Calculated properties

Compound & Symmetry & Case & measured & Method & Remark & Surface energy γ [J m-2] \\
\hline
F$_{6}$InSc & R$\bar{3}$ & (10$\bar{1}$0) surface, 8.1 Å film & - & GGA-PBEsol & doubtful: the cells may differ in a second way, such as a distortion that only some of them made, so their differences needn't come from the stated change & 0.8 \\
orthorhombic platinum silicide & Pnma & (001) surface, 8.9 Å film & - & GGA-PBEsol & - & 1.7 \\
monoclinic GaInO$_{3}$ & C2/m & (100) surface, 6.4 Å film & - & PET-OMAD-S (machine-learned potential) & - & 0.5 \\
zinc-blende indium phosphide & - & (110) surface, 4.2 Å film & surface energy = 0.86 J/m² (single crystal, (110) face, indentation bend fracture) & PET-OMat-S (machine-learned potential) & - & 0.5 \\
O$_{4}$SiSn & Pmn2$_{1}$ & (100) surface, 8.9 Å film & - & GGA-PBEsol & - & 1.4 \\
ilmenite cadmium metastannate & - & (0001) surface, 4.9 Å film & - & GGA-PBE & doubtful: it includes the strain energy of another functional's geometry & 0.7 \\
NiS$_{2}$Ti & Imm2 & (010) surface, 16.9 Å film & - & LDA & doubtful: it includes the strain energy of another functional's geometry & 1.7 \\
AlAsIn$_{2}$P$_{2}$ & P3m1 & (11$\bar{2}$0) surface, 6.2 Å film & - & SevenNet-0 (machine-learned potential) & - & 0.6 \\